First-principles data

According to r2SCAN, monoclinic SnSi7C2 [Cm, No. 8] (+0.8% (001) biaxial strain) has a maximum distance from Si to its first-shell neighbors of 2.543 Å and a lattice strain perpendicular to the (001) planes of -0.442 %. According to HSE06, cubic BeZn3Se4 [P-43m, No. 215] (under uniaxial strain of +3% in the [001] direction) has a theoretical E_gap of 2.81 eV. According to MACE-MPA-0 (machine-learned potential), hexagonal MnOs6Ga [P-6m2, No. 187] has a softest optical mode frequency at q = 0 (negative if unstable) of 70.91 cm^-1. At the HISS level, TiAg2Al [P4/mmm] shows a bulk modulus K of 98 GPa. According to HSE06, MoCrSb4 [Cm] (+2.4% biaxial strain in the (001) plane) has a theoretical E_gap of 0.00 eV. At the r2SCAN level, AgGaO2 [Pna21] shows a lowest photon energy hν with α ≥ 10 μm⁻¹ of 3.276 eV, a power reflection coefficient at 589 nm of 13.09 %, a refractive index at 589 nm of 2.097, an optical extinction coefficient at a wavelength of 589 nm of 0.247, a refractive index at 193 nm of 1.931 and an optical extinction coefficient at a wavelength of 193 nm of 0.703. At the PBEsol level, tetragonal La2IrO5 [I4/m, No. 87] (at 7.5 GPa) shows a mean density of states in a window of roughly ±0.4 eV centred on EF of 0.533 states/eV per atom. At the HSE06 level, cubic Co2GaGe [Fm-3m, No. 225] (in the Co2AlGe lattice) shows a total magnetic moment per atom of 0.44 μB per atom. At the r2SCAN+D3(BJ) level, monoclinic TlInCl6 [C2, No. 5] (-3.6% (001) biaxial strain) shows an average volume per atom of 25.7 Å3/atom. At the HSE06 level, CsH5P2O8 [P-1] (+3% biaxial strain in the (100) plane, other dimensions held) shows a theoretical E_gap of 7.50 eV. At the LDA level, LiCaCl3 [Cmc21] (+2.25% shear strain between [001] and [010]) shows a ΔE vs. the undeformed cell of 0.455 meV per atom and a stress in shear of 0.313 GPa. According to r2SCAN, trigonal Sn9Si2C [P3m1, No. 156] has an average volume per atom of 29.2 Å3/atom.